DFT (LDA) run on Sc6In2O in Fm-3m, (111) surface, 5.1 Å film finished: work function φ = 4.08 eV